First-principles data

r2SCAN+rVV10 run on tetragonal Nb3Si2 (100)/orthorhombic AuSn4 (110) junction finished: interface separation energy = 2.67 J m-2, smallest cross-interface atomic separation = 2.62 Å, work function of Nb3Si2 minus that of AuSn4 = -0.84 eV
r2SCAN+rVV10 with HSE06 band edges run on monoclinic HfO2 (10-1) deposited on cubic YN (100) finished: valence-band edge of HfO2 above that of YN = -2.38 eV, conduction-band edge of HfO2 above that of YN = 2.22 eV
r2SCAN+rVV10 with HSE06 band edges run on monoclinic SrBi2O4 (100) deposited on zircon-type ZrSiO4 (100) finished: valence-band edge of SrBi2O4 above that of ZrSiO4 = 1.35 eV, conduction-band edge of SrBi2O4 above that of ZrSiO4 = -1.60 eV
r2SCAN with hybrid band edges run on amorphous Y0.6Dy0.4O1.5/4H-SiC (remark: a learned potential made the glass; this method failed a lab check: barrier for electrons; 4f levels left out) finished: electron barrier height = -0.122 eV